First-principles data

Q: What does the Bethe-Salpeter equation (on r2SCAN's bands) give for orthorhombic Ge(NH2)2 in Pbcn, no. 60?
A: The energy of the first bright exciton relative to the lowest singlet exciton is 1 meV and the energy of the first non-dark singlet exciton relative to the lowest singlet is 1 meV.